Simulation summary

SOGGA run on monoclinic Li2Ga2SiS6 (space group Cc) (remark: doubtful: it includes the strain energy of another functional's geometry) finished: heat of formation = -0.91 eV atom⁻¹
DFT-LDA run on tetragonal Ti3WAl2 (space group P4/mmm) finished: heat of formation = -0.32 eV atom⁻¹
PBEsol+D3(BJ) run on monoclinic C20H28F2O4 (space group P2_1/c) (remark: doubtful: it includes the strain energy of another functional's geometry) finished: heat of formation = -0.32 eV atom⁻¹
r2SCAN meta-GGA run on hexagonal ordered ScP0.5As0.5 (space group P6_3/mmc) finished: heat of formation = -1.63 eV atom⁻¹
PET-OMat-S (machine-learned potential) run on tetragonal FeMn4Ni4 (space group I4/mmm) (remark: not the ground state) finished: heat of formation = 0.01 eV atom⁻¹
MS1 run on trigonal ordered Sn0.5Ge0.5C2 (space group P-3m1) finished: heat of formation = 0.67 eV atom⁻¹
r²SCAN+rVV10 run on tetragonal ordered In0.25Ga0.75P (space group P-4m2) (remark: doubtful: it includes the strain energy of another functional's geometry) finished: heat of formation = -0.45 eV atom⁻¹
PET-OMat-S (machine-learned potential) run on trigonal Ir3Ni2Cu (space group P3m1) finished: heat of formation = 0.08 eV atom⁻¹
DFT-LDA run on trigonal Ba2CaS3 (space group P-3m1) finished: heat of formation = -2.22 eV atom⁻¹
GGA-PBEsol run on tetragonal Ti2MnPt2CuAl2 (space group P-4m2) finished: heat of formation = -0.71 eV atom⁻¹
HSE06 hybrid DFT run on tetragonal Ni5PbGe (space group P4/mmm) finished: heat of formation = -0.05 eV atom⁻¹
SCAN run on monoclinic Y2Au6Al (space group C2/m) (remark: doubtful: it includes the strain energy of another functional's geometry) finished: heat of formation = -0.87 eV atom⁻¹
rMS-RPBEl run on cubic PtTaF6 (space group Fm-3m) (remark: doubtful: it includes the strain energy of another functional's geometry) finished: heat of formation = -1.95 eV atom⁻¹
PET-MAD-S 1.6 (machine-learned potential) run on Hf4Pt2In5 (space group P2/m) finished: heat of formation = -0.57 eV atom⁻¹
GGA-PBEsol run on orthorhombic CuCo3Ni2 (space group Amm2) finished: heat of formation = 0.06 eV atom⁻¹
PET-OMat-S (machine-learned potential) run on monoclinic TlGeTe3 (space group P2_1/m) finished: heat of formation = 0.00 eV atom⁻¹
PET-OMat-S (machine-learned potential) run on tetragonal Fe5Pt4Ni (space group P4/mmm) finished: heat of formation = -0.19 eV atom⁻¹
r2SCAN meta-GGA run on cubic MgMn3Te4 (space group P-43m) (remark: not the ground state) finished: heat of formation = -0.69 eV atom⁻¹
HSE06 hybrid DFT run on monoclinic C4H14I2CoN2O6 (space group P2_1/c) finished: heat of formation = -0.74 eV atom⁻¹
MACE-MPA-0 (machine-learned potential) run on tetragonal ZnMnPd6 (space group P4/mmm) finished: heat of formation = -0.29 eV atom⁻¹
AM05 run on BaPdO3 (space group P63mc) finished: heat of formation = -1.43 eV atom⁻¹
PET-OMat-S (machine-learned potential) run on hexagonal Zr4GaSiC2 (space group P-6m2) finished: heat of formation = -0.79 eV atom⁻¹
r2SCAN meta-GGA run on cubic Rb2TaBr6 (space group Fm-3m) finished: heat of formation = -1.61 eV atom⁻¹
GGA-PBEsol run on tetragonal GdMnTiSn2 (space group I-4m2) (remark: not the ground state; doubtful) finished: heat of formation = -0.31 eV atom⁻¹
DFT-LDA run on hexagonal Nb3VTe8 (space group P-6m2) (remark: doubtful) finished: heat of formation = -0.42 eV atom⁻¹
HSE06 hybrid DFT run on Sc2O (space group P-3m1) (remark: doubtful: it includes the strain energy of another functional's geometry) finished: heat of formation = -2.01 eV atom⁻¹
r2SCAN meta-GGA run on tetragonal Hg4Ag (space group I4/m) finished: heat of formation = 0.09 eV atom⁻¹
HSE06 hybrid DFT run on orthorhombic VSi2 (space group Pnma) (remark: doubtful: it includes the strain energy of another functional's geometry) finished: heat of formation = -0.37 eV atom⁻¹; vs experiment: VSi2 (P6222): formation enthalpy -125.52 kJ/mol (298 K)
r2SCAN meta-GGA run on tetragonal Hf2FePtSb2 (space group I-42d) finished: heat of formation = -0.74 eV atom⁻¹
optPBE-vdW run on wolframite-type ScTaO4 (remark: doubtful: it includes the strain energy of another functional's geometry) finished: heat of formation = -3.44 eV atom⁻¹
AM05 run on Ta3Pt2 (space group I4/mmm) (remark: doubtful: it includes the strain energy of another functional's geometry) finished: heat of formation = -0.47 eV atom⁻¹
GGA-PBEsol run on Zr4RuAlC2 (space group P-6m2) finished: heat of formation = -0.60 eV atom⁻¹